Computed values

When Na4SnO3 [Cc, monoclinic] is calculated with r2SCAN, the heat of formation is -1.6 eV/atom.
We ran PET-OMat-S (machine-learned potential) on Sr2LuIn [Fm-3m, cubic] and found that its heat of formation is 0.0 eV/atom.
When FeSb [P63/mmc] is calculated with PBE (remark: not the ground state), the density is 8.427 g/cm³, the average nearest-neighbor distance is 2.570 Å, the lattice constant a is 4.017 Å, the unit-cell edge length c is 5.010 Å and the mean distance d_avg of the 8 nearest atoms from the Fe site is 2.603 Å. As measured, FeSb (P63/mmc) has a density of 8.05 g/cm³ (hexagonal, X-ray diffraction) and a = 4.1, c = 5.14 Å (NiAs type, Fe-rich side of the phase field).
When ordered Hf0.5Zr0.5S0.75Se1.25 [P3m1, trigonal] is calculated with PBE+D3(BJ), the lattice constant a is 3.684 Å, the unit-cell edge length c is 23.78 Å, the density is 6.121 g/cm³, the average nearest-neighbor distance is 2.611 Å, the d_min(S–first shell) is 2.540 Å and the maximum distance from S to its first-shell neighbors is 2.551 Å.
We ran PBEsol on MoCoNiSi3 [R3m, rhombohedral] (+0.8% isotropic strain within the (0001) plane) and found that its density of states N(E) averaged over approximately EF ± 0.2 eV is 0.705 states/eV per atom, its energy relative to the unstrained structure is 1.773 meV atom⁻¹ and its average in-plane stress (σxx + σyy)/2 (tensile > 0) is 2.333 GPa.
When Mg5Cd2O7 [R-3m, rhombohedral] is calculated with PBEsol, the electron effective mass is 0.31 m_0.
We ran MACE-MPA-0 (machine-learned potential) on Ti2NbVO8 [Cmm2, orthorhombic] (uniaxial strain ε = +2.4% along [010]) and found that its volume is 11 Å³ per atom.
When rutile nickel(II) fluoride is calculated with PBE+U, the largest atomic spin magnetic moment is 1.867 μB. When it is measured, the ordered moment is 2 μB (rutile, for Ni).
When Ti4SiGe3 [Cm] is calculated with PBEsol, the density is 5.434 g/cm³, the average nearest-neighbor distance is 2.563 Å, the lattice constant a is 12.59 Å, the lattice parameter b is 3.435 Å, the unit-cell edge length c is 6.788 Å and the conventional-cell β is 114.4 deg.
We ran PET-MAD-S 1.6 (machine-learned potential) on Si2GeSn [Pm] (+1.5% biaxial strain in the (010) plane) and found that its volume is 25 Å³ per atom.
When a freestanding sheet of molybdenum disulphide (MoS2) is calculated with PW91+SOC, the calculated minimum vertical band gap is 1.724 eV.
When CoMnAs2 [Pmn21, orthorhombic] (4 GPa) is calculated with LAK, the density of states N(E) averaged over approximately EF ± 0.2 eV is 0.320 states/eV per atom, the degree of spin polarisation around EF is 49.29 % and the largest atomic spin magnetic moment is 3.184 μB.